We ran WC on Cs2PdTe2 [Immm] and found that its calculated smallest direct gap is 1.306 eV.

When YIrGa$_{5}$ [P4/mmm] is calculated with DFT (PBEsol), the calculated band gap is 0.0 eV.

When Cs$_{2}$Rb$_{2}$Au$_{2}$AsP [Pm] is calculated with rSCAN (remark: doubtful: it includes the strain energy of another functional's geometry), the formation energy is -0.5 eV/atom.

We ran PET-MAD-S 1.6+D3(BJ) (machine-learned potential) on AcZn$_{2}$PN$_{4}$ [I$\bar{4}$2m] (+1.5% biaxial strain in the (100) plane) and found that its energy relative to the unstrained cell is 3.881 meV/atom and its mean in-plane stress, positive in tension is 3.297 GPa.

We ran DFT (PBEsol) on VP$_{2}$ (vanadium diphosphide) [C2/m] (+0.8% uniaxial strain along [001]) and found that its volume is 13 Å³/atom.

We ran hybrid DFT (HSE06) on VAl [Cm] and found that its calculated band gap is 0.0 eV.

When Na$_{2}$CuSbS$_{4}$ [I$\bar{4}$2m] is calculated with r²SCAN+SOC, the formation energy is -0.7 eV/atom.

When NaInSnF$_{6}$ [P312] is calculated with hybrid DFT (HSE06) (remark: without LO-TO splitting), the highest zone-center phonon is 556 cm-1.